RhAl3 (space group P-6m2); WC; density of states within about 0.2 eV of the Fermi level: 0.485 states/eV per atom
RuCoNiGe6 (space group #156), under +1.8% shear between [1-100] and [0001]; DFT (PBEsol); density of states within about 0.2 eV of the Fermi level: 0.452 states/eV per atom; energy relative to the unstrained cell: 0.633 meV/atom; shear stress: 0.678 GPa